DFT results

At the HISS level, a Rb1 Sb1 Te2(11-20) slab (R3m, rhombohedral) (6.7 Å film) (remark: doubtful: it includes the strain energy of another functional's geometry) shows a surface formation energy of 0.3 J m⁻².
According to HSE, an ordered InP0.25Sb0.75(11-20) slab (R3m, rhombohedral) (9.0 Å film) (remark: doubtful: it includes the strain energy of another functional's geometry) has a surface formation energy of 0.4 J m⁻².
At the DFT-LDA level, a Ge1 Sc2 Te4(0 0 1) slab (P-1, triclinic) (19.2 Å film) (remark: doubtful: it includes the strain energy of another functional's geometry) shows a surface formation energy of 0.9 J m⁻².
At the HISS level, a Mn1 Ta2 W1(1 1 0) slab (Fm-3m, cubic) (8.8 Å film) (remark: doubtful: it includes the strain energy of another functional's geometry) shows a surface formation energy of 2.1 J m⁻².
According to MS-B86bl, the (101) surface of RhPd5 (P4/mmm) (5.3 Å film) (remark: doubtful: it includes the strain energy of another functional's geometry) has a surface formation energy of 1.8 J m⁻².
At the DFT-LDA level, a Ba2 Si1 Sn1 Zn2(11-20) slab (P-6m2, hexagonal) (9.0 Å film) (remark: doubtful: it includes the strain energy of another functional's geometry) shows a surface formation energy of 0.9 J m⁻².
According to MEAM (force field), a Cu8 Ni1(0 0 1) slab (I4/mmm, tetragonal) (7.1 Å film) has a surface formation energy of 1.4 J m⁻².
At the r²SCAN level, a C2 P1 Sn1 Ta4(11-20) slab (P-6m2, hexagonal) (4.9 Å film) shows a surface formation energy of 2.3 J m⁻².